DFT results

- isolated Mo adatom on single-layer WSe2: rev-vdW-DF2 (remark: the same calculation in r2SCAN+rVV10 missed its lab check on barriers) adatom migration barrier for hopping in the most favourable direction 0.109 eV
- fragmentation of surface-bound SiN into adsorbed N and Si atoms on the Si-terminated (011) facet of PtSi (Miller indices for b < a < c): rev-vdW-DF2 (remark: not checked against measurements; the surface itself rearranges) energy of reaction with all species adsorbed separately 1.09 eV
- clean GaN(0001)-2×2 with Ga adatoms, band of the symmetric stretch of H bonded to two Ga (mixed with the antisymmetric stretch of H bonded to two Ga; one mode per cell) at the reacting site after the step H2(g) → H* + H* (at an adatom and the nearest rest atom (bare Ga and bare Ga)), 1.0 nm² supercell: r²SCAN+rVV10 (remark: the product may have lower forms) harmonic vibrational frequency 1057 cm-1, ω_harm (D in place of H) 748 cm-1
- a-HfO2 (6.7 OH/nm²), reaction OH* + nPrCOOH → C4H7O2* + H2O (nPrCOOH = butanoic acid), lateral cell area 1.19 nm², under 10 Pa of gas: transition-state theory on rev-vdW-DF2//r²SCAN+rVV10 (remark: this method missed its lab check on sticking probabilities; an upper limit; no saddle was found; one patch of a glass that a learned potential made; other bonds change too; with estimated vibrations) log10 of the net rate per site in s⁻¹ at 150 °C, ignoring competing reactions 4.4, log10 of the net rate per site in s⁻¹ at 250 °C, ignoring competing reactions 4.4, log10 of the net rate per site in s⁻¹ at 350 °C, ignoring competing reactions 4.3, log10 of the net rate per site in s⁻¹ at 450 °C, ignoring competing reactions 4.2